{"formula": "LiCdO2", "sg": "R-3m", "case": "(11-20) surface, 9.6 Å film", "xc": "PBEsol", "surface energy [J/m²]": 0.97}
{"formula": "(11-20)-oriented rhombohedral ordered In0.5Al0.5P0.5As0.5 surface", "sg": "R3m", "case": "film 8.2 angstroms in thickness", "xc": "HSE06", "calculated band gap [eV]": 2.00}